DFT results

| formula | space group | system | theory | remark | result |
|---|---|---|---|---|---|
| gallium monoarsenide (GaAs) | F-43m, No. 216 | Fe_Ga substitutional defect at a 90° Shockley partial with As core, Burgers vector 1/6⟨112⟩, line along ⟨110⟩, glide plane (111), core structure: glide set, with the double-period reconstruction, one defect per 16.0 Å of line | r2SCAN meta-GGA | not checked against measurements | (0/-1) transition level above the bulk valence band maximum for the defect in bulk material 0.48 eV |
| gallium mononitride (GaN) | P6₃mc, No. 186 | manganese on the gallium sublattice at a threading mixed dislocation with b = 1/3⟨11-23⟩, slip vector 1/3⟨11-23⟩, slip plane (1-100), line sense [0001], minimum-energy core found, single defect in a cell 10.4 Å long along the line | r2SCAN meta-GGA | not checked against measurements | core-site defect level (+2/0) above bulk Ev 0.96 eV; core-site defect level (0/-1) above bulk Ev 1.92 eV; (+2/+1) transition level above the bulk valence band maximum for the defect in bulk material 0.42 eV; (+1/0) transition level above the bulk valence band maximum for the defect in bulk material 0.80 eV; (0/-1) transition level above the bulk valence band maximum for the defect in bulk material 1.42 eV |
| Si | Fd-3m | interstitial Mg at the Lomer edge dislocation, Burgers vector 1/2⟨110⟩, line along ⟨110⟩, glide plane (001), core structure: 5/7 ring, one defect per 15.4 Å of line | r2SCAN meta-GGA | not checked against measurements; the crystal between the cell's cores is strongly sheared | core-site defect level (+1/0) above bulk Ev 0.40 eV; (+2/+1) transition level above the bulk valence band maximum for the defect in bulk material 0.58 eV |
| carborundum (SiC) | P6₃mc, No. 186 | fluorine replacing carbon at the silicon-core 90° Shockley partial basal dislocation, 4H polytype, Burgers vector 1/3⟨1-100⟩, line along ⟨11-20⟩, glide plane (0001), core structure: glide set, with the double-period reconstruction, one defect per 12.3 Å of line | HSE06 on r2SCAN geometries | not checked against measurements | (0/-1) transition level above the bulk valence band maximum for the defect in bulk material 3.02 eV |